RbIrTe2(11-20) (R-3m), 10.3 Å thick by WC => IP 3.31 eV